DFT results

Formula & Symmetry & Case & Functional & Remark & Result \\
\hline
In1 Sn1 & No. 221 & - & rev-vdW-DF2 & doubtful & total-energy difference E − E_Cmme 9.77 meV atom⁻¹ \\
Ge1 Ni2 Si1 & No. 31 & +3% biaxial strain in the (001) plane, other dimensions held & WC & - & calculated band gap E$_{g}$ 0.00 eV \\